[PBEsol] tetragonal HfMgRh4Zn2 (space group P4/mmm, no. 123), ordered P4/mmm structure with 100% unlike-atom pairs: electronic DOS in a window of about ±0.4 eV centered on the Fermi energy = 0.398 states/eV per atom